- InV4GeN2 in P-6m2: r²SCAN Im ε_inter at ħω = 0.5 eV 56, Im ε_inter at ħω = 0.75 eV 47, Im ε_inter at ħω = 1 eV 45, Im ε_inter at ħω = 1.25 eV 33, Im ε_inter at ħω = 1.5 eV 27, Im ε_inter at ħω = 2 eV 16
- Bi2MgSr in I4/mmm: r²SCAN+rVV10 Im ε_inter at ħω = 0.5 eV 6.6, Im ε_inter at ħω = 0.75 eV 6.9, Im ε_inter at ħω = 1 eV 3.0, Im ε_inter at ħω = 1.25 eV 1.9, Im ε_inter at ħω = 1.5 eV 1.9, Im ε_inter at ħω = 2 eV 3.7
- ZnAu5Sc4 in P4/mmm: r²SCAN Im ε_inter at ħω = 3 eV 9.5, Im ε_inter at ħω = 5 eV 7.1
- ZrY2La in R3m: r²SCAN Im ε_inter at ħω = 0.5 eV 91, Im ε_inter at ħω = 0.75 eV 52, Im ε_inter at ħω = 1 eV 37, Im ε_inter at ħω = 1.25 eV 31, Im ε_inter at ħω = 1.5 eV 26, Im ε_inter at ħω = 2 eV 22
- LaIr2Al3 in C2/m: r²SCAN Im ε_inter at ħω = 3 eV 12, Im ε_inter at ħω = 5 eV 7.8
- PtPd4Ba in Cmmm: r²SCAN Im ε_inter at ħω = 0.5 eV 48, Im ε_inter at ħω = 0.75 eV 33, Im ε_inter at ħω = 1 eV 29, Im ε_inter at ħω = 1.25 eV 30, Im ε_inter at ħω = 1.5 eV 28, Im ε_inter at ħω = 2 eV 18
- GaIrRhZr in I-4m2: r²SCAN Im ε_inter at ħω = 3 eV 19, Im ε_inter at ħω = 5 eV 15
- Al2AgCu2Ca in Cmmm: r²SCAN Im ε_inter at ħω = 0.5 eV 47, Im ε_inter at ħω = 0.75 eV 45, Im ε_inter at ħω = 1 eV 30, Im ε_inter at ħω = 1.25 eV 24, Im ε_inter at ħω = 1.5 eV 16, Im ε_inter at ħω = 2 eV 11
- Mg2InBi2 in P21/m: r²SCAN+rVV10 Im ε_inter at ħω = 0.5 eV 24, Im ε_inter at ħω = 0.75 eV 16, Im ε_inter at ħω = 1 eV 16, Im ε_inter at ħω = 1.25 eV 26, Im ε_inter at ħω = 1.5 eV 25, Im ε_inter at ħω = 2 eV 28
- HfTiN2 in R-3m: r²SCAN Im ε_inter at ħω = 0.5 eV 79, Im ε_inter at ħω = 0.75 eV 32, Im ε_inter at ħω = 1 eV 11, Im ε_inter at ħω = 1.25 eV 6.5, Im ε_inter at ħω = 1.5 eV 4.9, Im ε_inter at ħω = 2 eV 2.9
- TiPd8Zn2 in C2/m: r²SCAN Im ε_inter at ħω = 0.5 eV 74, Im ε_inter at ħω = 0.75 eV 56, Im ε_inter at ħω = 1 eV 51, Im ε_inter at ħω = 1.25 eV 43, Im ε_inter at ħω = 1.5 eV 41, Im ε_inter at ħω = 2 eV 31
- Zr2TaNi in P4/mmm: r²SCAN Im ε_inter at ħω = 0.5 eV 76, Im ε_inter at ħω = 0.75 eV 67, Im ε_inter at ħω = 1 eV 53, Im ε_inter at ħω = 1.25 eV 51, Im ε_inter at ħω = 1.5 eV 45, Im ε_inter at ħω = 2 eV 27